DFT results

r²SCAN+rVV10 gives Y4Mg3Sn (R-3m) a bulk elastic modulus of 52 GPa.
RPBE gives the erbium palladium germanide ErPd₂Ge (Pnma) (remark: −1.38 eV on another face) a RPBE adsorption energy of O of -0.59 eV.
r²SCAN gives a double perovskite La₂CoIrO₆(11-3) slab a workfunction of 4.38 eV.
evGW0 gives olivine-type CaMgGeO₄ a calculated band gap of 7.14 eV.
r²SCAN gives the (111) surface of Zr4Ir2N (Fd-3m) (remark: on the Zr3N side of (111), with the saddle 0.93 eV below the gas) an energy barrier for dissociating gaseous H₂O on the surface (r²SCAN) of 0.00 eV.
r²SCAN predicts that the magnesium indium nitride MgIn₂N₂ (P6₃/mmc) has a heat of formation of -0.35 eV per atom.
r²SCAN predicts that an intermetallic Ba₆Pt₃Au(20-1) slab (P2₁/m) has a r²SCAN adsorption energy E_ads of molecularly adsorbed N₂ of -0.29 eV.
r²SCAN predicts that an intermetallic Rb₂AgIn₇(111) slab (P-4m2) has a workfunction of 3.29 eV.
r²SCAN predicts that the (101) face of lutetium platinum phosphide LuPtP (Pnma) has a γ_surf of 1.36 J/m2.
GGA-PBEsol gives a neutral Pt-site vacancy in intermetallic LiPt₇ (Fm-3m) (at the Pt-rich extreme) a ΔEf of 1.31 eV.
r²SCAN gives a FeAl₂O₄ spinel(100) slab (remark: on (100), next to Fe) an energy of dissociatively adsorbed H₂ with adjacent fragments, using the r²SCAN functional of -0.39 eV.
r²SCAN gives V₅GeSi₂ (Fmmm) (remark: the magnetic order is undecided) a net spin moment of 0.00 μB per atom.